DFT results

## GaN, gallium on the nitrogen site, charge +1, spin 3/2, about C3v symmetry, nucleus: Ga with 4 Ga at 2.33 to 2.34 Å, part of the defect and with the most spin
HSE06 hybrid DFT results
remark: the isotropic part lacks core polarization
gallium-69 contact hyperfine constant: -127 MHz
axial hyperfine coupling constant b of ⁶⁹Ga (with A∥ = a + 2b): 0.13 MHz